Calculations on TlErS2 in #194 with PET-OMat-S (machine-learned potential) yield an E_f of -1.50 eV atom⁻¹.
Calculations on Ti8CoPd3 in P4/mmm with SCAN+rVV10 yield a total magnetic moment per atom of 0.06 μB/atom.
Calculations on Ti3Ta3Si4 in #38 with DFT-HSE06 yield a calculated E_gap of 0.00 eV.
With DFT-PBEsol, we obtain for Mn3AuN in #115 (+3% biaxial strain in the (110) plane) an average volume per atom of 12.1 Å³ per atom.
With HSE06+D3(BJ), we obtain for VNi2Te6 in #12 (at 1.5 GPa) a density of states within about 0.2 eV of the Fermi energy of 0.280 states/eV per atom, a spin polarization around the Fermi energy of 36.64 % and a largest local spin magnetic moment μ_spin of 2.022 μ_B.
With RS-DDH, we obtain for C10H5ClS3 in #2 a calculated E_gap of 2.59 eV.
With SCAN+rVV10, we obtain for BaB2GeO6 in #148 an effective mass of electrons of 1.12 m_e.
With mBEEF, we obtain for Mo2Co3Si4 in #44 (remark: doubtful: it includes the strain energy of another functional's geometry) an E_f of -0.27 eV atom⁻¹.
With PET-OMat-S (machine-learned potential), we obtain for Cs2Rh2NiS4 in #8 a bulk modulus of 23 GPa.
With DFT (LDA), we obtain for TaOsAgO6 in P312 (+2% biaxial strain in the (0001) plane, other dimensions held) a density of states within about 0.2 eV of the Fermi energy of 0.623 states/eV per atom, a spin polarization around the Fermi energy of 4.94 % and a largest local spin magnetic moment μ_spin of 0.387 μ_B.
With DFT-PBEsol, we obtain for ScCu3P2 in P-3m1 an E_f of -0.55 eV atom⁻¹.
Calculations on ordered Hf0.5Ti1.5Sn in #187 with DFT-PBEsol yield an average volume per atom of 18.7 Å³ per atom.
With TM, we obtain for Pt3O8 in #148 an average volume per atom of 10.6 Å³ per atom.
Calculations on Pb2Si6C7Ge in #160 with DFT-PBEsol yield an average volume per atom of 13.2 Å³ per atom.
Calculations on C14N2H6SeS in #1 (at 1.5 GPa) with rVV10 yield a lowest optical phonon frequency at Γ (imaginary shown as negative) of 55.81 1/cm.
Calculations on NbW3S4Se4 in #44 with HSE06+D3(BJ) yield a density of states within about 0.4 eV of the Fermi energy of 0.229 states/eV per atom.
With DFT-PBEsol, we obtain for Fe3Al5 in P4/mmm (remark: without LO-TO splitting) a highest phonon wavenumber at q = 0 (without LO–TO splitting) of 441 1/cm.
Calculations on HfClI3 in P63mc with rev-vdW-DF2 yield an average volume per atom of 43.5 Å³ per atom.
With DFT-r2SCAN, we obtain for Rh4AuIn3 in #123 a calculated E_gap of 0.00 eV.
Calculations on Cu2ZnGa2S5 in #8 (+2.4% biaxial strain in the (010) plane) with DFT-r2SCAN yield an effective mass of electrons of 0.16 m_e.
Calculations on Cs2NaBi in #194 with DFT (LDA) yield an average volume per atom of 42.3 Å³ per atom.
Calculations on SnPt2MoSe8 in P2/m with DFT-r2SCAN (remark: doubtful: it includes the strain energy of another functional's geometry) yield an E_f of -0.38 eV atom⁻¹.
Calculations on Ga4Al3NSb6 in #160 with MACE-MPA-0 (machine-learned potential) yield an average volume per atom of 27.1 Å³ per atom.
With DFT-PBEsol, we obtain for Pd2CrTe4 in #12 (spins parallel) a largest local spin magnetic moment μ_spin of 2.590 μ_B, a density of states within about 0.4 eV of the Fermi energy of 0.606 states/eV per atom and a spin polarization around the Fermi energy of 6.07 %.